Simulation summary

Task: estimate the r2SCAN+D4 result for Pt2AgAu3 (space group Cmcm).
Answer: magnetic moment per atom 0.0 μB per atom

Q: What does r2SCAN+D4 give for Y2Cu2O3HSeS (space group R-3m)?
A: The magnetic moment per atom is 0.0 μB per atom.

Task: estimate the r²SCAN result for Ba3O2(O2) (space group I4/mmm).
Answer: magnetic moment per atom 0.0 μB per atom

Task: estimate the r²SCAN result for WN (space group P63mc).
Answer: magnetic moment per atom 0.0 μB per atom

Q: What does r²SCAN give for AgSnSbTe3 (space group P3m1)?
A: The magnetic moment per atom is 0.0 μB per atom.

Q: What does r2SCAN+rVV10 give for Ba7SiO4(BO3)3Br (space group P63mc)?
A: The magnetic moment per atom is 0.0 μB per atom.

Task: estimate the r²SCAN result for GeIr2O6 (space group Pmma).
Answer: magnetic moment per atom 0.0 μB per atom

Task: estimate the r²SCAN result for ordered K0.5Na0.5P (space group P212121).
Answer: magnetic moment per atom 0.0 μB per atom

Q: What does r²SCAN give for ThFeGaH2 (space group P63/mmc)?
A: The magnetic moment per atom is 0.5 μB per atom.

Task: estimate the HSE06 result for Ga2Cr(BO3)3 (space group C2/c) (remark: the magnetic order is undecided).
Answer: magnetic moment per atom 0.2 μB per atom

Q: What does r²SCAN give for Ca7Ti8TcO24 (space group Pmm2)?
A: The magnetic moment per atom is 0.1 μB per atom.

Task: estimate the r2SCAN+U result for Y5W4Mo2O26 (space group P-1).
Answer: magnetic moment per atom 0.0 μB per atom

Task: estimate the PBEsol result for Sc5Ni3 (space group P63/mcm).
Answer: magnetic moment per atom 0.0 μB per atom

Q: What does PBEsol give for SrLa2BeN3 (space group P4/mmm)?
A: The magnetic moment per atom is 0.0 μB per atom.

Q: What does r²SCAN give for La16Rh15In8C (space group Imm2)?
A: The magnetic moment per atom is 0.0 μB per atom.

Q: What does HSE06 give for beta-magnesium sulfate?
A: The magnetic moment per atom is 0.0 μB per atom.

Q: What does r2SCAN+D4 give for BiCuS2 (space group C2/m)?
A: The magnetic moment per atom is 0.0 μB per atom.

Task: estimate the PBEsol result for NiCu26Ge3 (space group Pm).
Answer: magnetic moment per atom 0.0 μB per atom

Q: What does PBEsol give for Hf2NbRh2B3 (space group Cmcm)?
A: The magnetic moment per atom is 0.0 μB per atom.

Task: estimate the r²SCAN result for LiGdMg10Se12 (space group P3m1) (remark: the magnetic order is undecided).
Answer: magnetic moment per atom 0.1 μB per atom

Task: estimate the r2SCANh result for Al2SnO4 (space group Ama2).
Answer: magnetic moment per atom 0.0 μB per atom

Task: estimate the r2SCAN+rVV10 result for Y2PtTe2 (space group P-3m1).
Answer: magnetic moment per atom 0.0 μB per atom

Q: What does r2SCAN+U+rVV10 give for NiV2F12 (space group P21) (remark: the magnetic order is undecided)?
A: The magnetic moment per atom is 0.1 μB per atom.

Task: estimate the r2SCAN+rVV10 result for SrNi (space group P63/mmc) (remark: the magnetic order is undecided).
Answer: magnetic moment per atom 0.0 μB per atom

Task: estimate the r2SCAN+U result for Ca27Mn4SnO32 (space group Cmmm).
Answer: magnetic moment per atom 0.0 μB per atom

Q: What does r2SCAN+rVV10 give for Cu2InBS4 (space group I-4)?
A: The magnetic moment per atom is 0.0 μB per atom.

Task: estimate the r²SCAN result for Mg3Pd4P (space group P4/nmm).
Answer: magnetic moment per atom 0.0 μB per atom

Q: What does r2SCAN+rVV10 give for H-lanthanum borate (space group P21/m)?
A: The magnetic moment per atom is 0.0 μB per atom.

Q: What does r2SCAN+rVV10 give for AgMgPS4 (space group Pc)?
A: The magnetic moment per atom is 0.0 μB per atom.

Q: What does r2SCAN+D4 give for CdGe5Te6 (space group P3m1)?
A: The magnetic moment per atom is 0.0 μB per atom.

Q: What does r²SCAN give for Zn2SiO5 (space group Imm2)?
A: The magnetic moment per atom is 0.0 μB per atom.

Q: What does r2SCAN+rVV10 give for TlIn5GaO9F3 (space group P1)?
A: The magnetic moment per atom is 0.0 μB per atom.